DFT results

Ti2PtAuAl2 (P-6m2) by r2SCAN meta-GGA → V_zz(Pt) 17.0 ×10²¹ V/m², η_Q(Pt) 0.00
Li4Au2CdAl (P-4m2) by r2SCAN meta-GGA → V_zz(Au) 6.81 ×10²¹ V/m², η_Q(Au) 0.70, Au quadrupolar coupling magnitude 90.1 MHz, highest Au NQR frequency 48.6 MHz
LaPt2CuGa (I-4m2) by r2SCAN meta-GGA → V_zz(Pt) -19.9 ×10²¹ V/m², η_Q(Pt) 0.32
Co14IrPt (P4/mmm) by r2SCAN meta-GGA → V_zz(Ir) -0.78 ×10²¹ V/m², η_Q(Ir) 0.00, Ir quadrupolar coupling magnitude 15.3 MHz, highest Ir NQR frequency 7.65 MHz, V_zz(Pt) -1.07 ×10²¹ V/m², η_Q(Pt) 0.00
BaIrF6 (R-3m) by r2SCAN meta-GGA → V_zz(Ir) -41.6 ×10²¹ V/m², η_Q(Ir) 0.12
CaZrTaIr2 (I-4m2) by r2SCAN meta-GGA → V_zz(Ir) -24.4 ×10²¹ V/m², η_Q(Ir) 0.42, Ir quadrupolar coupling magnitude 482 MHz, highest Ir NQR frequency 248 MHz
Y2PtSn4 (Amm2) by r2SCAN meta-GGA → V_zz(Pt) -1.35 ×10²¹ V/m², η_Q(Pt) 0.87
Y6IrSe3S2 (C2/m) by r2SCAN meta-GGA → V_zz(Ir) -29.6 ×10²¹ V/m², η_Q(Ir) 0.30, Ir quadrupolar coupling magnitude 583 MHz, highest Ir NQR frequency 296 MHz
AgIrS2 (P21/m) by r2SCAN meta-GGA → V_zz(Ir) 13.8 ×10²¹ V/m², η_Q(Ir) 0.01, Ir quadrupolar coupling magnitude 273 MHz, highest Ir NQR frequency 136 MHz
NiAuF (Pmn21) by r2SCAN meta-GGA → V_zz(Au) 23.5 ×10²¹ V/m², η_Q(Au) 0.23
Y2Pt3AuSn4 (P-4m2) by r2SCAN meta-GGA → V_zz(Au) -6.55 ×10²¹ V/m², η_Q(Au) 0.00, Au quadrupolar coupling magnitude 86.6 MHz, highest Au NQR frequency 43.3 MHz
CrPtB (Cmcm) by r2SCAN meta-GGA → V_zz(Pt) -4.04 ×10²¹ V/m², η_Q(Pt) 0.53